Computed values

Ba4 P1 Sn1 (101) (space group P4/mmm), film thickness 9.1 Å / r2SCAN / work function Φ 1.6 eV